Computed values

PET-MAD-S 1.6 (machine-learned potential) gives HfN3TiZr (P3m1) a formation enthalpy of -1.94 eV/atom.